[DFT-PBEsol] HfTi₂Zr₆Ag₃ [Cmmm]: longitudinal sound velocity v_l (polycrystalline) = 4.630 km/s, transverse sound velocity v_t of the polycrystalline aggregate = 2.360 km/s, Debye temperature from elastic constants = 291.1 K
[DFT-PBEsol] Cd₃SnS₃Te [R3m], keeping the Cd₃ZnS₃Te lattice: lowest optical-branch frequency at the BZ center (negative for an imaginary mode) = 38.89 cm^-1
[DFT (r2SCAN)] Na₃LiO₂ [P4̄m2] (remark: doubtful): reciprocal of the direction-averaged inverse hole effective mass = 5.029 m0
[MACE-MPA-0 (machine-learned potential)] Zn₃In [I4/mmm] (remark: without LO-TO splitting): ω_max(Γ) = 139 cm^-1